Compound & System & Functional & Calculated widest gap in the density of states around EF [eV] & Calculated gap between the highest occupied and lowest unoccupied levels [eV] & experiment \\
\hline
rutile (TiO₂) & biaxially strained by -1% in the (001) plane & hybrid DFT (HSE06) & 3.415 & 3.415 & unstrained TiO2 (rutile, P42/mnm): band gap = 3.05 eV (approximate) \\